[r2SCAN] barium calcium yttrium carbide (Ba₂CaY₂C₃) (C2/m, No. 12): atomic volume = 23.8 Å^3/atom
[r2SCAN] YFeInGaN4 (Pmn21): atomic volume = 13.2 Å^3/atom
[r2SCAN] tungsten molybdenum nitride (WMo₂N₃) (P6₃/mcm, No. 193): atomic volume = 10.0 Å^3/atom
[r2SCAN] titanium ruthenium oxide (Ti₂RuO₆) (P4₂/mnm, No. 136): atomic volume = 10.5 Å^3/atom
[r2SCAN] Ga4O3 (Pbca): atomic volume = 15.0 Å^3/atom
[r2SCAN] SrGaO (C2/m): atomic volume = 18.9 Å^3/atom
[r2SCAN] yttrium carbide (Y₅C) (C2/m, No. 12): atomic volume = 28.6 Å^3/atom
[r²SCAN+rVV10] LaBiSbO₆ (P2₁/c, No. 14): atomic volume = 13.9 Å^3/atom
[r2SCAN] Ca₂Mg₃CdNiS₇ (R3m, No. 160): atomic volume = 19.0 Å^3/atom
[r2SCAN] Mn2Co3Ir (P-3m1): atomic volume = 12.5 Å^3/atom
[r2SCAN] lanthanum scandium nitride (La₂ScN₃) (P3, No. 143): atomic volume = 16.5 Å^3/atom
[r2SCAN] strontium lanthanum arsenide (Sr₃La₂As₄) (P2₁, No. 4): atomic volume = 30.2 Å^3/atom